DFT results

Compound, Theory, Remark, Static dielectric constant
amorphous 58ZrO₂·42HfO₂, DFT (r2SCAN), a learned potential made the glass, 23.3
a-Si₀.₆₅Zr₀.₂₅Ca₀.₁O₀.₈₇₂N₀.₆₈₅, DFT (r2SCAN), a learned potential made the glass, 12.0